Relaxed structures from a DFT study of Fe on Si's site at the 90° Shockley partial in Si (Fd-3m)

They can include metastable forms and reference structures, such as a clean host or a free molecule. Learned potentials proposed many of the starting structures, and made any amorphous part.

The defect in the dipole's cell (FeSi575, charge -2, net moment 2 μB), relaxed in r2SCAN:
576
Lattice="18.8433 -18.9121 -0.0004 21.0148 18.9121 -0.0003 0 0 15.3992" pbc="T T T"
Si 16.44 -13 0.042
Si 23.077 -12.995 0.044
Si 18.657 -12.211 0.036
Si 25.251 -12.162 0.037
Si 11.926 -9.854 0.029
Si 7.474 -6.654 0.05
Si 9.705 -5.787 0.045
Si 30.71 5.789 0.043
Si 32.94 6.658 0.043
Si 26.257 9.057 0
Si 28.496 9.859 0.03
Si 15.142 12.2 0.006
Si 21.747 12.212 0.034
Si 17.323 13.012 0.031
Si 23.964 12.999 0.045
Si 20.999 -16.155 0.097
Si 16.527 -15.362 0.081
Si 9.697 -3.371 0.066
Si 31.758 -2.854 0.102
Si 5.061 -2.748 0.105
Si 35.326 2.744 0.084
Si 8.65 2.896 0.127
Si 30.715 3.376 0.058
Si 4.333 3.564 0.1
Si 17.209 15.366 0.074
Si 23.862 15.359 0.086
Si 19.391 16.164 0.085
Si 37.869 -0.397 0.151
Si 2.47 0.4 0.185
Si 35.572 0.377 0.171
Si 4.731 -0.393 0.257
Si 31.289 -0.578 0.538
Si 9.095 0.618 0.532
Si 11.368 0.627 1.423
Si 29.047 -0.62 1.487
Si 15.76 -0.397 1.691
Si 24.667 0.403 1.727
Si 26.424 -3.594 1.819
Si 13.153 -3.474 1.823
Si 19.899 -3.543 1.833
Si 28.635 -2.906 1.802
Si 15.454 -2.742 1.819
Si 22.132 -2.738 1.826
Si 22.414 -0.387 1.772
Si 18.025 0.394 1.755
Si 18.298 2.744 1.815
Si 24.976 2.749 1.833
Si 11.781 2.91 1.783
Si 20.534 3.547 1.829
Si 27.273 3.488 1.84
Si 13.998 3.596 1.802
Si 14.055 5.935 1.841
Si 15.289 -9.842 1.927
Si 21.94 -9.849 1.918
Si 28.518 -9.801 1.868
Si 17.52 -9.058 1.916
Si 24.136 -9.042 1.909
Si 30.734 -6.792 1.867
Si 17.556 -6.695 1.876
Si 24.158 -6.699 1.871
Si 13.085 -5.855 1.877
Si 19.788 -5.903 1.869
Si 26.363 -5.931 1.851
Si 20.637 5.907 1.866
Si 27.337 5.866 1.888
Si 16.26 6.71 1.86
Si 22.871 6.698 1.877
Si 9.686 6.796 1.861
Si 16.274 9.058 1.894
Si 22.899 9.062 1.916
Si 11.903 9.806 1.869
Si 25.13 9.848 1.929
Si 18.473 9.857 1.911
Si 18.428 12.212 1.949
Si 17.676 -16.148 2.011
Si 19.877 -15.356 2.012
Si 13.083 -13.021 1.974
Si 19.776 -12.999 1.967
Si 15.309 -12.214 1.963
Si 21.975 -12.204 1.962
Si 10.813 -9.026 1.955
Si 10.827 -6.621 1.958
Si 32.908 -5.97 1.955
Si 6.316 -5.884 1.979
Si 32.837 -3.637 2.011
Si 6.242 -3.513 2.017
Si 34.97 -2.756 2.022
Si 8.465 -2.648 2.027
Si 31.947 2.659 2.021
Si 5.436 2.767 2.034
Si 34.168 3.518 2.006
Si 7.566 3.658 2.04
Si 7.506 5.989 1.968
Si 29.595 6.631 1.957
Si 29.608 9.035 1.958
Si 25.103 12.219 1.965
Si 20.628 13.005 1.962
Si 20.517 15.362 2.002
Si 22.717 16.152 2.015
Si 1.379 -0.402 2.091
Si 38.971 0.401 2.071
Si 34.596 -0.408 2.179
Si 5.804 0.421 2.204
Si 8.086 -0.311 2.389
Si 32.32 0.325 2.387
Si 12.386 -0.304 3.42
Si 28.046 0.309 3.471
Si 25.755 -0.397 3.623
Si 14.684 0.405 3.594
Si 29.643 -3.746 3.748
Si 25.423 -2.742 3.736
Si 12.029 -2.646 3.74
Si 19.092 -0.4 3.695
Si 21.345 0.408 3.704
Si 15.007 2.749 3.72
Si 17.23 3.54 3.744
Si 10.776 3.756 3.735
Si 18.634 -9.844 3.847
Si 25.222 -9.827 3.839
Si 20.848 -9.05 3.838
Si 27.419 -9.051 3.795
Si 14.165 -9.049 3.848
Si 14.197 -6.668 3.808
Si 20.881 -6.691 3.799
Si 27.422 -6.731 3.779
Si 29.641 -6.052 3.78
Si 16.451 -5.903 3.796
Si 23.096 -5.888 3.791
Si 16.554 -3.54 3.752
Si 23.201 -3.531 3.755
Si 18.814 -2.751 3.754
Si 28.397 2.656 3.755
Si 21.617 2.76 3.756
Si 23.877 3.548 3.763
Si 17.327 5.899 3.782
Si 23.975 5.911 3.802
Si 10.781 6.061 3.774
Si 13.001 6.738 3.774
Si 19.544 6.698 3.796
Si 26.227 6.681 3.816
Si 13.001 9.058 3.795
Si 19.569 9.057 3.832
Si 15.197 9.838 3.83
Si 21.785 9.85 3.845
Si 20.999 -16.154 3.944
Si 16.546 -15.352 3.933
Si 16.449 -12.992 3.893
Si 23.078 -12.994 3.893
Si 18.665 -12.204 3.887
Si 25.252 -12.161 3.887
Si 11.927 -9.85 3.88
Si 7.473 -6.652 3.9
Si 9.705 -5.786 3.895
Si 9.697 -3.37 3.916
Si 35.35 2.757 3.944
Si 30.727 3.382 3.914
Si 4.333 3.565 3.948
Si 30.714 5.798 3.894
Si 32.945 6.663 3.896
Si 26.254 9.061 3.853
Si 28.493 9.862 3.882
Si 15.162 12.172 3.872
Si 21.747 12.211 3.882
Si 17.336 13.003 3.884
Si 23.963 12.999 3.893
Si 17.232 15.355 3.934
Si 23.861 15.359 3.934
Si 19.41 16.161 3.94
Si 31.772 -2.885 3.963
Si 5.06 -2.748 3.952
Si 37.937 -0.393 4.023
Si 2.467 0.4 4.022
Si 8.649 2.895 3.977
Si 4.728 -0.392 4.098
Si 35.681 0.401 4.074
Si 31.33 -0.608 4.374
Si 9.092 0.617 4.382
Si 29.077 -0.613 5.32
Si 11.365 0.626 5.274
Si 15.761 -0.396 5.548
Si 22.433 -0.386 5.622
Si 18.026 0.395 5.618
Si 24.697 0.403 5.578
Si 11.78 2.908 5.634
Si 28.519 -9.799 5.717
Si 30.734 -6.785 5.716
Si 17.559 -6.692 5.727
Si 24.164 -6.692 5.721
Si 13.085 -5.853 5.729
Si 19.791 -5.9 5.721
Si 26.37 -5.922 5.701
Si 26.436 -3.583 5.667
Si 13.153 -3.473 5.674
Si 19.904 -3.54 5.683
Si 28.652 -2.898 5.653
Si 15.454 -2.741 5.672
Si 22.14 -2.735 5.677
Si 18.296 2.745 5.669
Si 24.984 2.75 5.682
Si 20.534 3.548 5.687
Si 27.283 3.484 5.689
Si 13.997 3.595 5.654
Si 14.056 5.934 5.695
Si 20.636 5.908 5.72
Si 27.342 5.865 5.736
Si 16.262 6.705 5.714
Si 22.869 6.698 5.733
Si 9.685 6.797 5.711
Si 11.902 9.811 5.717
Si 13.088 -13.018 5.826
Si 19.783 -12.994 5.818
Si 15.314 -12.21 5.813
Si 21.98 -12.199 5.812
Si 15.291 -9.84 5.777
Si 21.945 -9.844 5.768
Si 17.523 -9.055 5.767
Si 10.814 -9.024 5.807
Si 24.14 -9.037 5.759
Si 10.827 -6.619 5.809
Si 32.916 -5.982 5.806
Si 6.314 -5.882 5.829
Si 7.505 5.99 5.818
Si 29.599 6.633 5.81
Si 29.609 9.037 5.807
Si 16.278 9.05 5.753
Si 22.897 9.063 5.768
Si 18.477 9.853 5.763
Si 25.129 9.85 5.781
Si 18.435 12.207 5.804
Si 25.101 12.221 5.815
Si 20.634 13.002 5.814
Si 17.691 -16.142 5.865
Si 19.887 -15.35 5.863
Si 32.855 -3.653 5.872
Si 6.239 -3.51 5.867
Si 34.984 -2.761 5.871
Si 8.463 -2.648 5.877
Si 1.412 -0.399 5.947
Si 39.025 0.411 5.935
Si 31.957 2.655 5.871
Si 5.433 2.768 5.884
Si 34.177 3.522 5.86
Si 7.564 3.658 5.889
Si 20.526 15.358 5.859
Si 22.724 16.151 5.868
Si 34.627 -0.41 6.025
Si 5.795 0.42 6.053
Si 8.08 -0.31 6.238
Si 32.35 0.317 6.216
Si 12.382 -0.305 7.27
Si 28.09 0.317 7.332
Si 14.678 0.404 7.444
Si 25.793 -0.395 7.476
Si 27.421 -9.047 7.645
Si 20.886 -6.689 7.65
Si 27.427 -6.727 7.628
Si 29.644 -6.042 7.631
Si 16.453 -5.901 7.647
Si 23.1 -5.884 7.642
Si 29.66 -3.736 7.601
Si 16.559 -3.539 7.603
Si 23.21 -3.527 7.605
Si 18.822 -2.749 7.606
Si 25.433 -2.736 7.587
Si 12.027 -2.646 7.59
Si 19.114 -0.399 7.551
Si 21.381 0.404 7.567
Si 15.005 2.748 7.571
Si 28.414 2.664 7.604
Si 21.627 2.757 7.609
Si 17.228 3.54 7.597
Si 23.89 3.54 7.619
Si 10.775 3.757 7.585
Si 17.327 5.898 7.636
Si 10.78 6.063 7.624
Si 12.999 6.744 7.624
Si 19.543 6.699 7.648
Si 12.998 9.066 7.647
Si 16.454 -12.989 7.744
Si 23.079 -12.993 7.744
Si 18.668 -12.202 7.737
Si 25.253 -12.159 7.737
Si 11.929 -9.849 7.73
Si 18.637 -9.842 7.697
Si 25.224 -9.824 7.689
Si 14.167 -9.048 7.698
Si 20.851 -9.048 7.689
Si 7.472 -6.65 7.748
Si 14.199 -6.667 7.658
Si 9.704 -5.785 7.745
Si 30.72 5.794 7.743
Si 23.98 5.905 7.654
Si 26.232 6.676 7.667
Si 32.949 6.664 7.748
Si 19.569 9.058 7.686
Si 26.256 9.058 7.701
Si 15.195 9.842 7.683
Si 21.785 9.851 7.698
Si 28.493 9.864 7.73
Si 15.16 12.177 7.735
Si 21.748 12.212 7.737
Si 17.337 13.001 7.734
Si 23.963 13 7.747
Si 21 -16.153 7.799
Si 16.551 -15.349 7.783
Si 9.695 -3.369 7.766
Si 31.796 -2.892 7.815
Si 5.061 -2.747 7.806
Si 35.358 2.756 7.794
Si 8.647 2.896 7.827
Si 30.742 3.383 7.769
Si 4.334 3.566 7.8
Si 17.233 15.351 7.791
Si 23.863 15.36 7.789
Si 19.41 16.159 7.79
Si 37.96 -0.392 7.862
Si 2.47 0.401 7.889
Si 35.719 0.404 7.912
Si 4.73 -0.392 7.958
Si 31.409 -0.606 8.216
Si 9.089 0.617 8.231
Si 11.363 0.626 9.123
Si 29.168 -0.615 9.165
Si 15.758 -0.397 9.393
Si 26.373 -5.919 9.549
Si 26.449 -3.581 9.513
Si 13.153 -3.473 9.523
Si 19.914 -3.538 9.534
Si 28.661 -2.885 9.507
Si 15.454 -2.741 9.521
Si 22.152 -2.733 9.53
Si 22.484 -0.389 9.488
Si 18.023 0.395 9.46
Si 24.777 0.387 9.463
Si 18.299 2.745 9.518
Si 25.005 2.742 9.539
Si 11.779 2.909 9.484
Si 20.536 3.549 9.534
Si 27.299 3.479 9.546
Si 13.995 3.595 9.503
Si 14.054 5.935 9.543
Si 15.294 -9.838 9.627
Si 21.944 -9.845 9.619
Si 28.518 -9.795 9.568
Si 17.524 -9.053 9.617
Si 24.14 -9.036 9.609
Si 30.731 -6.77 9.574
Si 17.563 -6.69 9.576
Si 24.168 -6.692 9.571
Si 13.086 -5.853 9.578
Si 19.795 -5.898 9.57
Si 20.638 5.909 9.569
Si 27.351 5.862 9.585
Si 16.26 6.708 9.565
Si 22.871 6.699 9.581
Si 9.685 6.801 9.561
Si 16.276 9.054 9.606
Si 22.899 9.063 9.618
Si 11.899 9.823 9.569
Si 25.131 9.849 9.631
Si 18.474 9.856 9.615
Si 17.682 -16.146 9.72
Si 19.881 -15.353 9.716
Si 13.093 -13.022 9.675
Si 19.78 -12.997 9.67
Si 15.314 -12.209 9.662
Si 21.978 -12.2 9.663
Si 10.815 -9.022 9.656
Si 10.828 -6.618 9.658
Si 32.909 -5.957 9.662
Si 6.316 -5.884 9.68
Si 6.241 -3.512 9.718
Si 34.965 -2.762 9.713
Si 8.464 -2.648 9.728
Si 31.974 2.614 9.708
Si 5.435 2.768 9.736
Si 34.172 3.517 9.705
Si 7.566 3.659 9.74
Si 7.506 5.991 9.668
Si 29.601 6.642 9.653
Si 29.609 9.04 9.653
Si 18.431 12.21 9.658
Si 25.103 12.22 9.666
Si 20.63 13.005 9.667
Si 20.521 15.361 9.713
Si 22.72 16.152 9.721
Si 32.817 -3.628 9.77
Si 1.394 -0.4 9.808
Si 34.655 -0.406 9.837
Si 38.995 0.404 9.805
Si 5.8 0.421 9.907
Si 8.083 -0.31 10.091
Si 32.402 0.268 10.103
Si 12.382 -0.305 11.119
Si 28.295 0.299 11.234
Si 14.678 0.405 11.292
Si 25.454 -2.748 11.444
Si 12.028 -2.646 11.44
Si 19.105 -0.401 11.389
Si 25.926 -0.421 11.354
Si 21.365 0.405 11.395
Si 15.005 2.749 11.419
Si 17.228 3.54 11.445
Si 10.775 3.758 11.434
Si 18.633 -9.847 11.546
Si 25.226 -9.823 11.539
Si 20.847 -9.051 11.538
Si 14.168 -9.046 11.547
Si 27.422 -9.037 11.494
Si 14.2 -6.667 11.507
Si 20.886 -6.692 11.499
Si 27.432 -6.715 11.478
Si 29.642 -5.996 11.48
Si 16.453 -5.902 11.495
Si 23.101 -5.887 11.492
Si 29.681 -3.676 11.467
Si 16.559 -3.54 11.451
Si 23.223 -3.529 11.455
Si 18.82 -2.75 11.451
Si 28.444 2.66 11.456
Si 21.628 2.757 11.454
Si 23.891 3.543 11.461
Si 17.327 5.898 11.485
Si 23.982 5.907 11.5
Si 10.78 6.063 11.473
Si 12.998 6.743 11.472
Si 19.543 6.7 11.497
Si 26.235 6.675 11.514
Si 12.997 9.064 11.492
Si 19.569 9.059 11.535
Si 15.191 9.848 11.535
Si 21.785 9.851 11.547
Si 20.999 -16.154 11.649
Si 16.533 -15.36 11.635
Si 16.444 -12.998 11.594
Si 23.079 -12.993 11.594
Si 18.659 -12.208 11.588
Si 25.253 -12.157 11.586
Si 11.932 -9.847 11.578
Si 7.474 -6.654 11.6
Si 9.706 -5.786 11.595
Si 9.696 -3.37 11.616
Si 31.741 -2.634 11.62
Si 35.336 2.74 11.645
Si 30.75 3.404 11.588
Si 4.334 3.566 11.65
Si 30.727 5.81 11.58
Si 32.95 6.671 11.591
Si 26.258 9.056 11.551
Si 28.495 9.86 11.581
Si 15.15 12.184 11.581
Si 21.747 12.212 11.586
Si 17.327 13.009 11.586
Si 23.963 12.999 11.596
Si 17.217 15.361 11.634
Si 23.862 15.359 11.639
Si 19.398 16.162 11.643
Si 5.06 -2.748 11.656
Si 37.91 -0.394 11.738
Si 2.469 0.4 11.739
Si 8.648 2.896 11.677
Si 4.73 -0.392 11.808
Si 35.638 0.379 11.793
Fe 31.027 -0.417 11.87
Si 9.092 0.618 12.082
Si 11.365 0.627 12.973
Si 29.197 -0.647 13.227
Si 15.759 -0.397 13.241
Si 22.458 -0.39 13.304
Si 18.023 0.394 13.305
Si 24.736 0.39 13.25
Si 11.78 2.91 13.333
Si 28.517 -9.794 13.415
Si 30.724 -6.775 13.405
Si 17.558 -6.696 13.425
Si 24.155 -6.709 13.421
Si 13.086 -5.853 13.427
Si 19.791 -5.902 13.418
Si 26.356 -5.944 13.402
Si 26.424 -3.617 13.382
Si 13.154 -3.473 13.372
Si 19.909 -3.543 13.378
Si 28.617 -2.904 13.377
Si 15.454 -2.741 13.368
Si 22.146 -2.736 13.37
Si 18.298 2.744 13.366
Si 25.001 2.741 13.375
Si 20.535 3.548 13.379
Si 27.297 3.478 13.382
Si 13.996 3.596 13.352
Si 14.055 5.935 13.392
Si 20.638 5.908 13.417
Si 27.349 5.859 13.434
Si 16.26 6.708 13.414
Si 22.871 6.699 13.428
Si 9.684 6.801 13.41
Si 11.898 9.82 13.413
Si 13.071 -13.039 13.521
Si 19.776 -13.001 13.518
Si 15.299 -12.223 13.512
Si 21.973 -12.206 13.512
Si 21.938 -9.854 13.468
Si 15.286 -9.848 13.476
Si 17.518 -9.061 13.466
Si 10.814 -9.024 13.505
Si 24.132 -9.049 13.459
Si 10.829 -6.62 13.508
Si 6.316 -5.885 13.53
Si 32.883 -5.92 13.488
Si 32.786 -3.572 13.508
Si 7.506 5.991 13.517
Si 29.604 6.631 13.501
Si 29.611 9.033 13.505
Si 16.275 9.054 13.452
Si 22.899 9.063 13.466
Si 25.131 9.848 13.479
Si 18.473 9.858 13.464
Si 18.429 12.213 13.504
Si 25.104 12.219 13.515
Si 20.629 13.004 13.515
Si 17.679 -16.149 13.566
Si 19.877 -15.356 13.565
Si 6.242 -3.512 13.567
Si 34.942 -2.747 13.558
Si 8.465 -2.648 13.577
Si 38.993 0.403 13.648
Si 31.901 2.624 13.551
Si 5.435 2.768 13.585
Si 34.136 3.492 13.552
Si 7.566 3.659 13.589
Si 20.518 15.36 13.558
Si 22.717 16.151 13.57
Si 1.392 -0.401 13.657
Si 34.42 -0.428 13.673
Si 32.004 0.239 13.79
Si 5.801 0.42 13.756
Si 8.084 -0.31 13.94
Si 12.384 -0.305 14.968
Si 28.005 0.31 15.046
Si 14.68 0.404 15.141
Si 19.105 -0.401 15.234
Si 25.737 -0.408 15.191
Si 21.366 0.405 15.235
Si 27.418 -9.053 15.346
Si 20.878 -6.696 15.348
Si 27.422 -6.734 15.33
Si 29.642 -6.057 15.333
Si 16.451 -5.903 15.344
Si 23.091 -5.894 15.34
Si 29.641 -3.756 15.303
Si 16.558 -3.541 15.299
Si 23.195 -3.537 15.306
Si 18.819 -2.751 15.298
Si 25.412 -2.752 15.288
Si 12.028 -2.646 15.289
Si 15.006 2.748 15.268
Si 28.39 2.654 15.316
Si 21.626 2.757 15.3
Si 17.229 3.539 15.293
Si 23.887 3.542 15.303
Si 10.776 3.759 15.284
Si 17.328 5.897 15.333
Si 23.98 5.907 15.347
Si 10.78 6.064 15.322
Si 12.999 6.744 15.32
Si 19.543 6.699 15.345
Si 12.997 9.066 15.338
Si 18.629 -9.85 15.396
Si 25.221 -9.829 15.388
Si 14.164 -9.051 15.396
Si 20.844 -9.055 15.387
Si 14.197 -6.67 15.356
Si 26.233 6.676 15.361
Si 19.569 9.059 15.382
Si 15.188 9.859 15.374
Si 21.785 9.851 15.395
